Calculated properties

Within r2SCAN+rVV10, the etch step I(g) → I (on its neighbour Si), with the surface's Si-Si (the named bond) parted, and Si-H formed (the first reaction of I• near the Si-Si dimer bond of (*Si)2(*SiH)SiI) on Si(100)-(2×1) slab fully H-capped at the dimers, one H per dimer atom (surface area of 1.18 nm² per cell) (remark: this method missed its lab check on barriers; a barrierless path may exist; another bond may react more easily; semilocal DFT tends to lower or remove radicals' barriers; the etchant has already bound at the start; the saddle covers only part of the step; the saddle may be that of another motion) is found to have a transition-state energy relative to the final state, E_TS − E_FS of 0.36 eV.

Within rev-vdW-DF2//r2SCAN+rVV10, the etch step *InCl + Cl2(g) → *InCl-Cl + Cl (on 1 As), where Cl is shared with In (Cl2 splitting its Cl-Cl bond; once the site has reacted with 1 Cl2) on (110)-oriented InAs with a clean surface (surface area of 1.57 nm² per cell) (remark: not checked against measurements; a barrierless path may exist; a higher saddle may lie on the way; a lower path may exist; the saddle covers only a later part of the step; the saddle covers only part of the step) is found to have a transition-state energy relative to the final state, E_TS − E_FS of 0.17 eV.

Within rev-vdW-DF2//r2SCAN+rVV10, the reaction O-H* + SiMe3(NHSiMe3) + MeNH2 → O-SiMe3* + SiMe3(NH2) + MeNH2 (first ligand exchange) on α-cristobalite SiO2(101) surface with 4.9 single silanol groups/nm² (in-plane supercell area of 1.63 nm²) (remark: r2SCAN+rVV10 missed its lab check on barriers; a higher saddle may lie on the way; a lower path may exist; the saddle covers only a later part of the step; the saddle covers only part of the step) is found to have a reverse activation barrier from an intermediate of 0.06 eV.

The reaction Ge2H6(g) + H* → GeH3* + GeH4(g) (exchange with a surface group; the molecule's Ge atom gives one of its own H atoms to the leaving group, and takes the surface's) at a surface Sn atom next to Ge on H-passivated Ge(001)-(2×1) (A = 2.56 nm² per surface cell) was studied in r2SCAN+rVV10 (remark: not checked against measurements; a lower path may exist; the path's product lies well above the lowest), where its E_b,rev referenced to the adsorbed products equals 0.73 eV.

The etch step (*Ge)2Ge(OH)2 + H2O(g) + NH3(g) → (*Ge)Ge(OH)3 + *GeH + NH3(g) (H2O breaking the Ge-Ge back bond, with NH3 as the proton's relay; once the site has reacted with 1 H2O) on H-Ge(100) surface (2×1, 1 H on each dimer atom) (simulation cell of 1.28 nm²) was studied in RPBE//r2SCAN+rVV10 (remark: r2SCAN+rVV10 missed its lab check on barriers; a barrierless path may exist; a higher saddle may lie on the way; the saddle covers only a later part of the step; the saddle covers only part of the step), where its reverse activation barrier with respect to the adsorbed final state equals 1.09 eV.

The etch step *OH + *OH → *O + H2O(g) (H2O forming from OH and a neighbouring OH; once the site has reacted with 2 HCl) on monoclinic ZrO2 (001) surface without adsorbates (simulation cell of 1.07 nm²) was studied in r2SCAN+rVV10 (remark: not checked against measurements; the initial surface may have a lower form; the product is barely a minimum; the surface is metastable, as it has a lower form), where its reverse activation barrier with respect to the adsorbed final state equals 0.01 eV.

The etch step (*N)2(*NH)Zr(NH2) + HF(g) + H2O(g) → (*N)2(*NH)ZrF + H2O(g) + NH3(g) (HF replacing NH2, with H2O as the proton's relay; Zr in place of the reacting Si atom; the site also has a dative bond to *NH) on β-Si3N4(0001) surface with 6.0 NH2 groups and 6.0 NH groups per nm² (simulation cell of 1.50 nm²) was studied in HSE06-D3(BJ)//r2SCAN+rVV10 (remark: r2SCAN+rVV10 missed its lab check on barriers; a barrierless path may exist; a higher saddle may lie on the way; the saddle covers only a later part of the step; the saddle covers only part of the step; the saddle may be that of another motion), where its reverse activation barrier with respect to the adsorbed final state equals 0.20 eV.

Within HISS, a Si dangling bond back-bonded to three O atoms near the interface of SiO2 on the polar (0001) and (000-1) faces of 4H-SiC (4.6 Å into the amorphous SiO2 from interface 1, the Si face, (0001), of 4H-SiC against SiO2, total charge +1, reaction: Si-H → bare Si + H on a nearby anion) (remark: one path at one site in one model; the products have a lower arrangement; the same calculation in HSE06 missed its lab check) is found to have a back-reaction barrier, E_b,rev of 0.77 eV.

Within ωB97M-V//r2SCAN+rVV10, the reaction OH* + NH3 → NH2* + H2O (surface group's replacement) on La2O3 (0001) (hexagonal, hydroxylated, 10.0 OH/nm²) (A = 1.20 nm² per surface cell) (remark: not checked against measurements; a higher saddle may lie on the way; a lower path may exist; the product isn't quite the equation's; the saddle covers only a later part of the step; the saddle covers only part of the step) is found to have an E_b,rev referenced to the adsorbed products of 0.02 eV.

Within r2SCAN+rVV10, the reaction Ti(NMe2)4 → Ti(NMe2)3* + NMe2* (dissociative adsorption) on pristine Ti(0001) surface (A = 1.19 nm² per surface cell) (remark: this method missed its lab check on barriers; a higher saddle may lie on the way; r2SCAN+rVV10's magnetism here may be an artefact; the saddle covers only a later part of the step; the saddle covers only part of the step) is found to have a reverse barrier height E_b,rev of 0.07 eV.

Within rev-vdW-DF2//r2SCAN+rVV10, the reaction Al(CH3)3(g) → Al(CH3)2* + CH3* (dissociative adsorption; Al(CH3)2 goes to the N rest atom and CH3 to the Al adatom) at an adatom and the nearest rest atom (bare Al and bare N) on clean AlN(000-1) surface with aluminum adatoms in a (2×2) arrangement (A = 1.00 nm² per surface cell) (remark: r2SCAN+rVV10 missed its lab check on barriers; other bonds change too) is found to have a reverse barrier height E_b,rev of 2.08 eV.

an ordinary near-interface As–As bond in Al2O3/In0.5Ga0.5As(001) (As-terminated substrate) (1.2 Å into the In0.5Ga0.5As from interface 1, the upper As-terminated (001) face of In0.5Ga0.5As against Al2O3, total charge 0, reaction: among the atoms of As-As + NH3, a step that breaks As-Al, O-Al and N-H and forms As-H) was studied in RPBE (remark: one path at one site in one model; a more direct path may be much lower; the products have a lower arrangement; not checked against measurements), where its back-reaction barrier, E_b,rev equals 0.96 eV.

A Si dangling bond (backed by two Si and one Ge, a centre of the Pb family) near the interface of SiO2 on Si0.75Ge0.25(001) strained to Si (0.9 Å into the Si0.75Ge0.25 from interface 1, total charge 0, reaction: Si-H + H2S → Si-SH + H2) was studied in HSE (remark: one path at one site in one model; the products have a lower arrangement; not checked against measurements), where its back-reaction barrier, E_b,rev equals 1.16 eV.

The etch step *GaBr + HBr(g) → *GaBr-Br + H (on 1 P), where Br is shared with Ga (HBr splitting its H-Br bond; once the site has reacted with 1 HBr) on (110)-oriented GaP with a clean surface (surface area of 1.25 nm² per cell) was studied in r2SCAN+rVV10 (remark: not checked against measurements; a barrierless path may exist; a higher saddle may lie on the way; the product is barely a minimum; the saddle covers only a later part of the step; the saddle covers only part of the step), where its transition-state energy relative to the final state, E_TS − E_FS equals 0.02 eV.

silicon dangling bond with two Si neighbors and one O neighbor, near the interface between Si(001) and HfO2 (0.4 Å into the Si from interface 1, the upper (001) face of Si against HfO2, total charge 0, reaction: Si• + H2S → Si-SH + H) was studied in RPBE (remark: one path at one site in one model; the bonds that change differ from those named; the released atom ends up bonded, not free; not checked against measurements), where its back-reaction barrier, E_b,rev equals 0.20 eV.

an O vacancy near the o-HfO2(100)/a-SiO2 interface (1.8 Å into the orthorhombic HfO2 from interface 1, total charge 0, reaction: the O vacancy + H2 → 2 H on its cations) was studied in HSE (remark: one path at one site in one model; an end point may not be fully relaxed; more than one step, with one saddle converged; the path dips below its end; not checked against measurements), where its back-reaction barrier, E_b,rev equals 1.61 eV.